Simulation summary

bare W(110) slab, reaction SiH3(NSi2H6) → SiH2(NSi2H6)* + H* at a full inhibitor layer of (dimethylamino)trimethylsilane (bound by SiMe3(NMe2) → SiC5H14N* + ½ H2; 2.0 per nm²), less one molecule per cell,, cell footprint 1.48 nm² | r²SCAN+rVV10 | Bader charge of the reacting W atom at the transition state: 0.18 e | Bader charge of the reacting Si atom at the transition state: 1.77 e | Bader charge of the reacting H atom at the transition state: -0.38 e